Computed values

* quadruple perovskite YCu₃V₄O₁₂ (110): r2SCAN surface energy γ 1.22 J m⁻²
* orthorhombic K₄CuCl₅ (Cmcm, orthorhombic): r2SCAN volume 28.7 Å³/atom
* triclinic Zr₃TiSn₄O₁₂ (P1, triclinic): r2SCAN magnetic moment 0.00 μB per atom
* monoclinic BiIn₁₅Se₈S₁₆ (Cm, monoclinic): HSEsol volume 30.6 Å³/atom
* trigonal Ti₆Ga₂C₃Bi₂ (P3̄m1, trigonal): r2SCAN+rVV10 volume 15.8 Å³/atom
* cubic Dy₆Ni₁₆Al₇ (Fm3̄m, cubic): r2SCAN (remark: 4f moments left out) magnetic moment 0.03 μB per atom
* rhombohedral LuAuO₂ (R3̄m, rhombohedral): HSE06 with spin-orbit coupling where it matters, at 300 K m*_DOS,h (HSE06) 3.50 m_0
* tetragonal Li₁₀Mg₄O₉ (P4₂/nmc, tetragonal): HSE06 calculated Eg^dir 5.63 eV, D_calc 2.37 g/cc, decomposition energy (negative if stable) 37 meV atom⁻¹
* tetragonal Y₅Ru₃ (P4/mmm, tetragonal): r2SCAN calculated VBM–CBM gap 0.00 eV
* orthorhombic Cs₂MgAuAs (Cmcm, orthorhombic): r2SCAN volume 34.3 Å³/atom
* monoclinic Ti₆N₇ (Cm, monoclinic): revTPSS volume 10.0 Å³/atom
* tetragonal hafnium silicon selenide (HfSiSe) (P4/nmm, tetragonal): r2SCAN D_calc 8.20 g/cc, atomization energy per atom 5.62 eV/atom, electronic density of states at the Fermi level N(EF) 0.167 per eV per atom [expt.: density = 8.65 g/cm³ (tetragonal, X-ray density)]
* rhombohedral Mn₃Fe₂ (R3̄m, rhombohedral): r2SCAN (remark: the magnetic order is undecided) magnetic moment 0.00 μB per atom
* CsGa3Th3Te3 (C2/m): HSE06 calculated VBM–CBM gap 0.00 eV
* KLa3Te4 (P63/mmc): r2SCAN+rVV10 D_calc 5.57 g/cc, decomposition energy (negative if stable) 11 meV atom⁻¹, atomization energy per atom 4.74 eV/atom, electronic density of states at the Fermi level N(EF) 0.45 per eV per atom
* monoclinic CeTh₇O₁₆ (C2/m, monoclinic): r2SCAN (remark: without LO-TO splitting) highest Γ-point phonon frequency 590 cm^-1